Simulation summary

With MACE-MPA-0 (machine-learned potential), we obtain for B1 plutonium monotelluride (110) (d_slab = 4.3 Å) a surface formation energy of 0.69 J/m2.